DFT results

formula, space group, system, theory, volume per atom [A^3/atom]
Y4Ba3O9, #146, +1% isotropic strain within the (10-10) plane, PBEsol, 16.9